Calculated properties

trigonal CaTa2O6 (calcium metatantalate) (space group P-31m) was studied in r²SCAN (remark: without LO-TO splitting), where its highest Γ-point phonon frequency equals 760 cm^-1.

Within r²SCAN, monoclinic CaZn3O4 (space group Pm) is found to have a net magnetic moment μ of 0.00 Bohr magnetons per atom.

Within a learned potential, on a structure that the potential relaxed and DFT didn't, hexagonal SrSiB (space group P-6m2) is found to have an equilibrium volume V_0 from ML force field relaxation only (no DFT relaxation) of 17.63 Å3/atom, an E_f (MLIP energy and geometry, not DFT-relaxed) of -0.288 eV per atom and a MLP-predicted formation energy with respect to competing phases for a structure relaxed by the MLP only, without DFT of 198 meV/atom.

Within r²SCAN, tetragonal HgInBSe4 (space group I-4) is found to have a net magnetic moment μ of 0.00 Bohr magnetons per atom.

Within GGA-PBEsol, monoclinic BiSbS3 (space group P21/m) is found to have a clamped-ion dielectric permittivity ε(∞) of 13.64, a lowest optical phonon frequency ω_opt(Γ) of 40 cm^-1, a highest Γ-point phonon frequency including LO–TO splitting of 318 cm^-1 and an average frequency of the IR-active modes of 74 cm^-1.

monoclinic CeCl2F6 (space group Cm) was studied in r2SCAN+rVV10, where its volume equals 15.9 Å3/atom.

rhombohedral Cs13S2 (space group R-3) was studied in r²SCAN, where its volume equals 90.0 Å3/atom.

tetragonal CaYPS (space group P4/mmm) was studied in HSE, where its formation enthalpy equals -2.03 eV per atom.

Ra2PdPt (space group P-3m1) was studied in r²SCAN, where its volume equals 32.8 Å3/atom.

hexagonal BaSi3 (space group P63/mmc) was studied in r2SCAN+rVV10, where its volume equals 23.1 Å3/atom.

Within r²SCAN, HfTcBeB (space group Amm2) is found to have a crystal density of 10.50 g/cc, an energy relative to competing phases of 54 meV/atom, a cohesive energy of 6.30 eV per atom and a D(E_F) of 0.07 per eV per atom.

Within r2SCAN+rVV10, monoclinic Ba3Ge3I2 (space group C2/m) is found to have a Drude plasma energy (maximum over directions) of 2.54 eV and a plasma frequency anisotropy ω_p,max/ω_p,mid of 1.4.

Within HSE, cubic Sr2AuSb (space group Fm-3m) is found to have a formation enthalpy of -0.98 eV per atom.

orthorhombic BaTa2S4 (space group P2221) was studied in r2SCAN+rVV10, where its crystal density equals 6.76 g/cc, its energy relative to competing phases equals 26 meV/atom and its cohesive energy equals 6.07 eV per atom.

Within r²SCAN, tetragonal CaMg3Si4P8 (space group P-4) is found to have a volume of 21.4 Å3/atom.

orthorhombic KCuThTeS2 (space group Cmcm) (gap: HSE06, wavelength: 589, thickness: 500) was studied in r2SCAN with independent particles and HSE06's gap, at 589 nm, where its refractive index at 589 nm (for photon energies below the direct gap) equals 2.59 and its birefringence Δn at 589 nm for a photon energy below the direct gap equals 0.425.

cubic Zn(NO3)2 (zinc nitrate) (space group Pa-3) was studied in r²SCAN, where its formation enthalpy equals -0.58 eV per atom. As measured, it has a formation enthalpy of -483.7 kJ/mol (298 K).

cubic Li3PS4 (lithium thiophosphate) (space group I-43m) was studied in r2SCAN+rVV10, where its volume equals 17.5 Å3/atom.

Within GGA-PBEsol, Pd3Si (space group I4/mcm) (wavelength: 633, thickness: 10) is found to have a smallest principal value of ħω_p of 2.29 eV, a reflectance (633 nm) of 62 %, a Q_LSP (−ε′/ε″) at 633 nm of 0.17, a lightness in CIE L*a*b* colour space of 82, an a* (redness/greenness) of -1 and a CIELAB b* of 6.

Within r2SCAN, from the Fermi surface, orthorhombic LuPt2Si (space group Pnma) is found to have a mean plasma frequency of 3.14 eV.

tetragonal LaRu2In2B (space group P4/mmm) was studied in r²SCAN, where its formation enthalpy equals -0.45 eV per atom.

rhombohedral CsRb3Ta4O12 (space group R3m) was studied in r²SCAN, where its computed E_g equals 3.13 eV.

Within GGA-PBEsol, tetragonal KIr2As2 (space group I4/mmm) is found to have a phonon-limited electrical resistivity at 300 K in the lowest-resistivity direction of 23.82 micro-ohm cm, a resistivity anisotropy ρ_max/ρ_min of 4.23, a resistivity due to phonon scattering at 77 K, calculated with Ziman's formula of 5.94 micro-ohm cm, a temperature coefficient of the phonon-limited resistivity at 300 K of 0.35 % per K, an electron mean free time in the Drude model at 300 K of 13.1 fs and a plasma frequency (PBEsol) of 3.42 eV.

Within r²SCAN, rhombohedral CsClF2 (space group R-3m) is found to have a r2SCAN high-frequency relative permittivity of 1.98.